First-principles data

crystal  space group  theory  result
ordered ZrTe0.5Se0.5  No. 99  DFT (r2SCAN)  zirconium 4d occupation number per atom 3.2; zirconium 4d band centre (filled states only, Fermi level at zero) -2.74 eV; tellurium 5s occupation number per atom 1.7; tellurium 5s band centre (filled states only, Fermi level at zero) -12.44 eV; tellurium 5p occupation number per atom 4.3; tellurium 5p band centre (filled states only, Fermi level at zero) -4.13 eV
Y4Mg3Ir  No. 123  DFT (r2SCAN)  yttrium 4d occupation number per atom 2.4; yttrium 4d band centre (filled states only, Fermi level at zero) -1.52 eV; iridium 5d occupation number per atom 8.1; iridium 5d band centre (filled states only, Fermi level at zero) -2.51 eV